We ran r2SCAN with HSE06 band edges on interstitial H in Ga2GeSe (space group I-42d) (in the growth that favours it most) and found that its E_form (EF at midgap) is 1.48 eV.
When the (010) Ba2GdCl7 surface (space group P2_1/c) (terminated by Ba over Cl and Cl and, on the other side, terminated by Cl over Gd) is calculated with r2SCAN+rVV10, the mean E_surf is 0.49 J m-2, the offset of occupied surface levels above the VB edge is 0.66 eV and the mean direction-averaged surface stress (tensile positive) is 0.2 N/m.